{"formula": "V_O–2F complex near the Al2O3/As-terminated In0.5Ga0.5As(001) interface", "case": "in amorphous Al2O3, 1.0 Å from interface 1, where the upper (001) face of In0.5Ga0.5As, terminated by As, meets Al2O3", "xc": "HISS", "remark": "one site in one model; includes a wider rearrangement of the stack; not checked against measurements", "binding energy (positive if bound) relative to 2 free F atoms (charge 0 before and after) [eV]": 11.19, "binding energy (positive if bound) relative to 2 free F atoms (Fermi level at the VBM of In0.5Ga0.5As) [eV]": 11.19, "binding energy (positive if bound) relative to 2 free F atoms (Fermi level at mid-gap of In0.5Ga0.5As) [eV]": 11.19, "binding energy (positive if bound) relative to 2 free F atoms (Fermi level at the CBM of In0.5Ga0.5As) [eV]": 11.19}
{"formula": "O vacancy with 2 added F atoms near the amorphous HfO2/amorphous Al2O3 interface", "case": "distance from interface 1 into the amorphous Al2O3: 0.1 Å", "xc": "HISS", "remark": "one site in one model; includes a wider rearrangement of the stack; its depth differs with its charge; not checked against measurements", "binding energy (positive if bound) relative to 2 free F atoms (charge 0 before and after) [eV]": 13.52, "binding energy (positive if bound) relative to 2 free F atoms (Fermi level at the CBM of amorphous HfO2) [eV]": 12.58}
{"formula": "O vacancy with added 2 F near the interface of HfO2/SiO2 on Si(001) (model 2)", "case": "0.0 Å deep in Si, interface 1, top SiO2/Si(001) interface", "xc": "HSE", "remark": "one site in one model; not checked against measurements", "binding energy (positive if bound) relative to 2 free F atoms (charge 0 before and after) [eV]": 9.44, "binding energy (positive if bound) relative to 2 free F atoms (Fermi level at the VBM of Si) [eV]": 9.44, "binding energy (positive if bound) relative to 2 free F atoms (Fermi level at mid-gap of Si) [eV]": 9.44, "binding energy (positive if bound) relative to 2 free F atoms (Fermi level at the CBM of Si) [eV]": 9.44}
{"formula": "O vacancy with 2 added F atoms near the amorphous HfO2/amorphous SiO2 interface", "case": "distance from interface 1 into the amorphous HfO2: 2.0 Å", "xc": "HISS", "remark": "one site in one model; the defect moves or rebonds away from this site; a lower structure may be missing; not checked against measurements", "binding energy (positive if bound) relative to 2 free F atoms (charge +2 before and after) [eV]": 6.14, "binding energy (positive if bound) relative to 2 free F atoms (Fermi level at the VBM of amorphous HfO2) [eV]": 6.14, "binding energy (positive if bound) relative to 2 free F atoms (Fermi level at mid-gap of amorphous HfO2) [eV]": 9.35}